SrB2O3(OH)2 (space group Cm) by r²SCAN+rVV10 => volume 9.9 Å³/atom
Mn3As (space group P4/nmm) by r²SCAN+rVV10 (remark: the magnetic order is undecided) => site magnetic moment (max.) 3.97 μB, Js 0.00 T, magnitude of the spin polarisation P at the Fermi energy 0.00 %, magnetic energy difference ΔE = E_other − EFM (lowest-energy other order) -170 meV per magnetic atom